Relaxed structures from a DFT study of Al on Si's site at the Si core of the 30° Shockley partial in SiC (F-43m)

They can include metastable forms and reference structures, such as a clean host or a free molecule. Learned potentials proposed many of the starting structures, and made any amorphous part.

The defect in the dipole's cell (AlC288Si287, charge +1), relaxed in r2SCAN:
576
Lattice="16.4965 -15.1155 0.7512 15.6266 15.1155 -0.6638 0 0 12.3218" pbc="T T T"
C 9.607 7.227 -0.271
Si 20.338 5.351 -0.161
C 20.321 7.227 -0.171
Si 11.404 7.85 -0.19
Si 22.091 7.861 -0.228
C 11.422 9.746 -0.174
Si 13.272 2.825 -0.087
Si 18.615 2.833 -0.067
C 13.223 4.71 -0.14
C 18.573 4.715 -0.117
Si 15.002 5.338 -0.119
C 14.986 7.224 -0.133
Si 16.765 7.851 -0.129
C 16.77 9.737 -0.109
Si 13.218 10.369 -0.115
Si 18.548 10.363 -0.127
C 18.568 12.247 -0.077
Si 11.668 0.3 0.044
Si 16.939 0.312 0.045
C 16.855 2.197 -0.045
C 13.265 12.263 -0.049
Si 15.068 12.897 -0.028
C 9.975 -0.363 0.115
C 15.179 -0.319 0.059
Si 9.989 -2.252 0.228
Si 20.638 -2.198 0.198
C 22.521 -5.335 0.324
C 24.33 -2.756 0.348
Si 8.253 -4.814 0.363
Si 24.316 -4.687 0.393
C 8.273 -2.994 0.358
C 6.463 -5.392 0.451
Si 4.706 -2.234 0.543
Si 26.182 -2.193 0.62
C 4.736 -0.338 0.654
Si 3.049 0.318 0.737
C 31.685 -0.322 0.834
C 26.433 -0.339 0.856
Si 29.935 0.318 0.875
C 3.237 2.209 0.908
Si 5.059 2.819 0.971
Al 24.766 0.495 1.144
Si 26.538 2.915 1.115
C 5.098 4.712 1.057
C 26.559 4.781 1.157
Si 6.904 5.315 1.191
Si 8.707 7.866 1.243
C 7.368 -0.502 1.257
C 8.786 2.144 1.317
C 24.778 2.388 1.258
C 10.525 4.7 1.33
Si 22.996 5.389 1.29
C 22.985 7.254 1.297
Si 10.566 2.808 1.386
Si 21.263 2.856 1.415
C 15.903 4.711 1.431
C 21.236 4.733 1.373
Si 12.313 5.332 1.383
Si 17.675 5.341 1.421
C 12.303 7.225 1.364
C 17.657 7.224 1.407
Si 14.091 7.85 1.403
Si 19.431 7.852 1.379
C 14.104 9.742 1.425
C 19.43 9.731 1.396
Si 15.892 10.368 1.442
C 14.181 2.195 1.478
C 19.516 2.205 1.48
Si 15.95 2.826 1.481
C 15.932 12.259 1.5
Si 17.721 12.894 1.49
C 12.526 -0.325 1.622
C 17.853 -0.318 1.601
C 23.117 -0.315 1.613
Si 9.001 0.268 1.571
Si 14.28 0.31 1.589
Si 19.604 0.322 1.581
C 14.406 -12.902 1.678
Si 16.191 -12.271 1.661
C 16.233 -10.381 1.724
Si 18.02 -9.755 1.739
Si 16.222 -4.718 1.74
C 16.176 -2.833 1.693
Si 12.61 -2.209 1.707
Si 17.945 -2.204 1.694
Si 12.7 -9.725 1.769
C 18.032 -7.865 1.764
C 12.695 -7.849 1.791
Si 14.469 -7.226 1.762
Si 19.82 -7.242 1.802
C 14.448 -5.344 1.752
C 19.811 -5.35 1.786
Si 10.888 -4.732 1.813
Si 21.596 -4.721 1.836
C 10.856 -2.852 1.78
C 21.562 -2.832 1.779
Si 7.359 -2.303 1.838
Si 23.342 -2.171 1.816
C 23.414 -7.889 1.922
Si 9.137 -7.244 1.893
C 9.125 -5.378 1.906
C 25.217 -5.336 1.969
Si 5.575 -4.763 2.005
C 5.589 -2.893 2.033
Si 27.023 -4.737 2.107
Si 5.798 0.273 2.11
C 27.059 -2.841 2.177
Si 28.879 -2.218 2.249
C 2.19 -0.327 2.27
Si 0.445 0.315 2.316
C 29.015 -0.319 2.4
Si 27.286 0.344 2.425
C 5.989 2.152 2.502
C 27.384 2.232 2.623
Si 25.665 5.388 2.72
Si 7.817 2.742 2.78
Si 23.882 2.927 2.8
C 7.813 4.662 2.768
C 23.884 4.781 2.821
Si 9.606 5.317 2.843
C 9.607 7.226 2.81
C 13.219 4.706 2.941
Si 20.338 5.354 2.919
C 14.987 7.224 2.947
C 20.323 7.232 2.909
Si 11.403 7.851 2.891
Si 22.093 7.87 2.851
C 11.418 9.75 2.908
C 11.483 2.183 2.97
C 16.855 2.197 3.034
C 22.157 2.233 2.96
Si 13.265 2.819 2.996
Si 18.614 2.834 3.012
C 18.573 4.716 2.962
Si 15.001 5.336 2.962
Si 16.768 7.852 2.951
C 16.777 9.74 2.971
Si 13.216 10.369 2.966
Si 18.558 10.367 2.953
C 13.256 12.263 3.031
C 18.6 12.258 3.001
C 15.193 -0.321 3.135
Si 11.585 0.302 3.136
Si 16.944 0.312 3.122
Si 22.224 0.357 3.076
Si 15.058 12.896 3.053
C 17.061 -12.904 3.192
Si 13.539 -12.259 3.236
Si 18.858 -12.276 3.207
C 13.512 -2.84 3.247
Si 15.272 -2.206 3.221
C 9.791 -0.344 3.216
C 20.5 -0.311 3.157
C 13.57 -10.373 3.294
C 18.905 -10.385 3.28
Si 20.702 -9.767 3.338
Si 15.351 -9.746 3.274
C 15.356 -7.859 3.298
Si 11.804 -7.233 3.344
Si 17.137 -7.235 3.301
C 11.786 -5.357 3.338
C 17.121 -5.347 3.29
Si 13.553 -4.722 3.293
Si 18.901 -4.722 3.309
C 18.857 -2.833 3.259
Si 9.944 -2.219 3.313
Si 20.631 -2.201 3.278
C 10.032 -7.867 3.405
C 20.72 -7.869 3.357
Si 22.514 -7.248 3.435
C 22.516 -5.339 3.405
Si 8.217 -4.734 3.449
C 8.18 -2.818 3.449
C 24.313 -2.77 3.428
C 6.455 -5.374 3.531
Si 24.309 -4.698 3.474
Si 4.768 -2.243 3.619
Si 26.145 -2.209 3.697
C 4.948 -0.35 3.71
Si 3.148 0.302 3.799
C 26.296 -0.298 3.928
C 31.65 -0.322 3.916
Si 29.906 0.323 3.959
C 3.262 2.197 3.982
Si 5.074 2.808 4.045
C 5.104 4.706 4.13
Si 26.548 2.903 4.196
C 26.545 4.764 4.241
Si 24.743 0.517 4.333
C 24.77 2.311 4.346
Si 6.906 5.314 4.268
Si 8.707 7.866 4.324
C 8.752 2.125 4.417
C 10.518 4.691 4.413
Si 22.99 5.392 4.37
C 12.302 7.222 4.443
C 22.983 7.255 4.372
Si 10.552 2.794 4.474
Si 21.254 2.856 4.499
C 15.904 4.71 4.511
C 21.231 4.732 4.452
Si 12.31 5.328 4.464
Si 17.675 5.34 4.501
C 17.657 7.222 4.488
Si 14.091 7.849 4.483
Si 19.43 7.851 4.46
C 14.105 9.74 4.503
C 19.428 9.728 4.48
Si 15.893 10.368 4.519
C 14.183 2.194 4.556
C 19.508 2.205 4.56
Si 15.951 2.825 4.56
C 15.934 12.259 4.572
Si 17.723 12.895 4.56
Si 16.184 -12.268 4.742
C 12.533 -0.328 4.67
C 17.836 -0.32 4.682
C 23.179 -0.289 4.685
Si 14.284 0.308 4.651
Si 19.581 0.321 4.665
C 14.394 -12.9 4.76
C 16.229 -10.38 4.806
Si 18.017 -9.752 4.82
C 18.031 -7.862 4.845
Si 14.466 -7.23 4.844
C 14.445 -5.347 4.835
Si 16.219 -4.72 4.823
C 10.856 -2.858 4.835
C 16.171 -2.835 4.776
Si 12.61 -2.213 4.775
Si 17.938 -2.205 4.776
Si 8.93 0.261 4.823
Si 12.695 -9.733 4.851
C 12.69 -7.856 4.875
Si 19.82 -7.24 4.883
C 19.812 -5.345 4.867
Si 10.889 -4.737 4.88
Si 21.599 -4.717 4.918
C 21.568 -2.817 4.861
Si 23.354 -2.182 4.906
C 23.415 -7.89 5.001
Si 9.135 -7.248 4.952
C 9.125 -5.384 4.951
C 25.215 -5.335 5.049
Si 5.572 -4.768 5.097
C 5.577 -2.902 5.145
Si 7.337 -2.297 5.099
Si 27.019 -4.728 5.186
C 27.047 -2.819 5.254
Si 28.87 -2.215 5.328
C 2.2 -0.324 5.312
Si 0.45 0.316 5.368
Si 5.723 0.29 5.363
C 28.976 -0.315 5.476
Si 27.245 0.362 5.575
C 5.958 2.177 5.6
C 7.342 -0.491 5.679
C 27.372 2.238 5.715
C 7.808 4.67 5.849
Si 25.657 5.392 5.806
Si 7.798 2.757 5.872
Si 23.867 2.925 5.916
C 23.878 4.781 5.889
Si 9.605 5.319 5.925
C 9.608 7.228 5.89
Si 22.09 7.861 5.93
C 11.501 2.184 6.048
C 22.147 2.226 6.035
C 13.223 4.71 6.021
C 18.571 4.714 6.044
Si 15.003 5.337 6.042
Si 20.336 5.351 6.001
C 14.986 7.224 6.027
C 20.321 7.227 5.989
Si 11.403 7.853 5.968
Si 16.766 7.85 6.032
C 11.42 9.753 5.982
Si 13.219 10.37 6.043
Si 18.548 10.362 6.033
C 16.853 2.196 6.116
Si 13.272 2.824 6.074
Si 18.612 2.833 6.095
C 16.771 9.736 6.051
C 18.569 12.247 6.082
C 13.263 12.265 6.104
Si 15.067 12.897 6.128
C 15.175 -0.32 6.219
C 20.487 -0.309 6.213
Si 11.668 0.3 6.205
Si 16.934 0.311 6.205
Si 22.216 0.348 6.17
C 17.063 -12.904 6.264
Si 13.534 -12.258 6.321
Si 18.862 -12.276 6.28
C 13.501 -2.836 6.328
C 18.854 -2.833 6.338
Si 15.264 -2.205 6.302
C 9.976 -0.363 6.276
C 13.566 -10.374 6.376
C 18.907 -10.385 6.354
Si 20.704 -9.77 6.414
Si 15.349 -9.747 6.356
C 15.355 -7.861 6.379
C 20.721 -7.871 6.436
Si 11.798 -7.229 6.426
Si 17.136 -7.235 6.382
C 11.776 -5.351 6.42
C 17.121 -5.348 6.37
Si 13.547 -4.72 6.374
Si 18.9 -4.722 6.39
Si 9.989 -2.252 6.389
Si 20.625 -2.196 6.359
C 10.023 -7.854 6.485
Si 22.515 -7.249 6.515
C 22.518 -5.338 6.486
Si 8.253 -4.815 6.523
C 8.274 -2.995 6.518
C 24.316 -2.769 6.51
C 6.463 -5.392 6.61
Si 24.312 -4.696 6.557
Si 4.707 -2.234 6.703
Si 26.144 -2.181 6.798
C 4.737 -0.338 6.813
Si 3.051 0.319 6.895
C 31.674 -0.321 6.983
Si 29.922 0.323 7.032
C 26.285 -0.279 7.069
C 3.238 2.21 7.067
Si 5.06 2.819 7.132
C 5.099 4.712 7.218
Si 26.522 2.906 7.291
C 26.544 4.77 7.322
C 7.369 -0.502 7.417
C 24.747 2.352 7.42
Si 6.905 5.316 7.352
Si 8.708 7.867 7.405
C 8.786 2.144 7.479
Si 10.566 2.808 7.548
C 10.525 4.7 7.491
C 21.234 4.731 7.534
Si 12.313 5.333 7.543
Si 22.99 5.394 7.452
C 12.304 7.225 7.522
C 22.983 7.257 7.454
Si 19.431 7.852 7.54
C 14.181 2.195 7.64
C 19.513 2.205 7.643
Si 15.95 2.826 7.643
Si 21.261 2.853 7.584
C 15.903 4.711 7.592
Si 17.675 5.341 7.583
C 17.657 7.224 7.568
Si 14.092 7.851 7.563
C 14.105 9.743 7.583
C 19.43 9.731 7.556
Si 15.893 10.369 7.6
Si 17.722 12.894 7.648
C 23.084 -0.311 7.694
Si 9.002 0.268 7.731
Si 19.593 0.321 7.741
C 15.933 12.26 7.656
C 14.399 -12.901 7.836
Si 16.188 -12.27 7.82
C 12.526 -0.325 7.784
C 17.844 -0.319 7.762
Si 14.28 0.31 7.751
Si 24.719 0.534 7.753
C 16.231 -10.381 7.885
Si 18.019 -9.755 7.899
Si 12.693 -9.732 7.933
C 18.032 -7.865 7.925
Si 14.466 -7.229 7.924
C 14.446 -5.347 7.913
C 19.81 -5.348 7.947
Si 16.219 -4.72 7.902
C 10.855 -2.853 7.941
C 16.173 -2.834 7.855
C 21.556 -2.825 7.939
Si 12.61 -2.21 7.869
Si 17.94 -2.205 7.856
C 12.69 -7.855 7.953
Si 19.819 -7.241 7.963
Si 10.888 -4.733 7.975
Si 21.596 -4.718 7.998
Si 7.359 -2.303 7.998
Si 23.331 -2.168 7.968
C 23.416 -7.888 8.083
Si 9.136 -7.245 8.053
C 9.125 -5.379 8.066
C 25.22 -5.333 8.129
Si 5.575 -4.762 8.165
C 5.589 -2.892 8.193
Si 27.026 -4.729 8.264
C 27.064 -2.83 8.329
Si 5.798 0.273 8.27
Si 28.886 -2.216 8.405
C 2.191 -0.326 8.425
C 29.031 -0.32 8.547
Si 0.447 0.317 8.469
Si 27.306 0.334 8.634
C 5.99 2.152 8.663
C 27.38 2.23 8.79
Si 7.817 2.742 8.941
C 7.814 4.662 8.928
Si 25.662 5.393 8.889
Si 23.889 2.958 8.997
C 23.877 4.804 8.977
Si 9.607 5.317 9.004
C 9.608 7.226 8.971
Si 11.404 7.851 9.049
Si 22.093 7.872 9.011
C 11.484 2.183 9.131
C 22.166 2.229 9.121
C 13.219 4.707 9.102
C 18.574 4.716 9.124
Si 15.001 5.336 9.123
Si 20.339 5.354 9.081
C 14.986 7.225 9.107
C 20.323 7.232 9.07
Si 16.767 7.853 9.112
C 11.422 9.747 9.063
C 16.776 9.741 9.132
Si 13.218 10.369 9.125
Si 18.558 10.368 9.114
Si 22.226 0.341 9.246
C 16.857 2.198 9.197
Si 13.265 2.819 9.157
Si 18.616 2.834 9.176
C 13.264 12.262 9.187
C 18.599 12.259 9.161
Si 15.063 12.897 9.21
C 17.061 -12.903 9.349
C 15.194 -0.32 9.298
C 20.495 -0.31 9.31
Si 11.585 0.302 9.297
Si 16.945 0.313 9.286
Si 13.535 -12.259 9.399
Si 18.859 -12.275 9.365
C 18.906 -10.384 9.44
Si 15.35 -9.746 9.435
C 13.512 -2.839 9.408
C 18.857 -2.832 9.42
Si 15.272 -2.205 9.383
Si 20.63 -2.198 9.442
C 9.792 -0.343 9.377
C 13.568 -10.373 9.455
Si 20.703 -9.765 9.498
C 15.356 -7.859 9.459
C 20.722 -7.866 9.517
Si 11.804 -7.231 9.507
Si 17.137 -7.234 9.462
C 11.786 -5.356 9.5
C 17.121 -5.346 9.451
Si 13.553 -4.721 9.454
Si 18.902 -4.721 9.47
Si 9.944 -2.219 9.474
C 10.033 -7.863 9.566
Si 22.517 -7.243 9.595
C 22.523 -5.331 9.565
Si 8.218 -4.733 9.61
Si 24.318 -4.684 9.634
C 8.18 -2.817 9.61
C 24.332 -2.748 9.581
C 6.455 -5.372 9.691
Si 4.768 -2.243 9.779
Si 26.186 -2.191 9.875
C 4.947 -0.35 9.87
Si 3.147 0.303 9.959
C 31.669 -0.323 10.068
Si 29.931 0.322 10.117
Si 24.793 0.533 10.129
C 3.261 2.198 10.141
C 26.437 -0.317 10.167
Si 5.074 2.808 10.205
C 5.105 4.707 10.291
Si 26.548 2.91 10.373
C 26.554 4.776 10.404
Si 6.907 5.315 10.428
C 24.789 2.349 10.509
Si 22.99 5.402 10.534
C 22.982 7.263 10.534
Si 8.708 7.869 10.484
C 8.752 2.126 10.578
Si 10.552 2.794 10.635
C 10.518 4.691 10.574
C 21.235 4.733 10.614
Si 12.31 5.328 10.625
C 12.301 7.222 10.604
C 17.657 7.223 10.649
Si 14.091 7.85 10.644
Si 19.43 7.851 10.621
C 19.427 9.729 10.641
C 14.183 2.195 10.717
C 19.516 2.206 10.723
Si 15.951 2.826 10.722
Si 21.267 2.853 10.663
C 15.904 4.711 10.672
Si 17.676 5.341 10.663
C 14.104 9.741 10.664
Si 15.892 10.369 10.681
C 15.934 12.26 10.734
Si 17.723 12.896 10.722
C 12.534 -0.327 10.832
C 17.845 -0.318 10.847
C 23.225 -0.266 10.822
Si 14.284 0.31 10.813
Si 19.595 0.322 10.827
C 14.402 -12.898 10.916
Si 16.187 -12.267 10.901
C 16.174 -2.833 10.938
Si 12.61 -2.211 10.936
Si 17.942 -2.204 10.938
C 16.232 -10.378 10.965
Si 18.019 -9.75 10.98
Si 12.699 -9.728 11.014
C 12.694 -7.851 11.036
C 18.034 -7.86 11.005
Si 14.468 -7.227 11.005
Si 19.822 -7.236 11.044
C 14.448 -5.344 10.996
C 19.817 -5.341 11.027
Si 10.889 -4.735 11.041
Si 16.221 -4.718 10.984
C 10.857 -2.856 10.996
C 21.58 -2.809 11.018
Si 8.93 0.261 10.983
Si 9.136 -7.243 11.114
C 9.126 -5.38 11.112
Si 21.606 -4.708 11.078
Si 23.371 -2.151 11.055
C 23.416 -7.888 11.161
C 25.219 -5.331 11.209
Si 5.572 -4.768 11.259
Si 27.028 -4.737 11.346
C 5.577 -2.901 11.307
Si 7.337 -2.297 11.26
C 27.072 -2.849 11.414
Si 28.89 -2.213 11.49
C 2.203 -0.324 11.474
Si 0.454 0.316 11.531
Si 5.721 0.29 11.524
C 29.051 -0.318 11.636
Si 27.318 0.331 11.707
C 7.341 -0.49 11.84
C 5.956 2.177 11.761
C 27.395 2.231 11.872
Si 7.798 2.757 12.032
C 7.807 4.67 12.01
C 23.882 4.795 12.048
Si 25.662 5.4 11.965
Si 23.9 2.936 12.065
Si 9.604 5.319 12.085
C 11.5 2.185 12.209
C 22.167 2.234 12.2
Si 22.256 0.355 12.327
C 17.064 -12.904 12.425
Si 18.863 -12.276 12.441
C 20.517 -0.308 12.379
Si 13.541 -12.259 12.481
C 13.574 -10.372 12.536
C 18.908 -10.385 12.515
Si 15.353 -9.745 12.516
C 15.359 -7.858 12.54
Si 17.139 -7.233 12.542
C 17.124 -5.345 12.531
Si 13.549 -4.717 12.535
C 13.503 -2.834 12.489
C 18.862 -2.83 12.499
Si 15.267 -2.204 12.463
Si 20.705 -9.769 12.575
C 20.723 -7.87 12.596
C 10.025 -7.846 12.646
Si 11.801 -7.225 12.587
C 11.778 -5.347 12.581
Si 18.904 -4.72 12.55
Si 22.517 -7.246 12.675
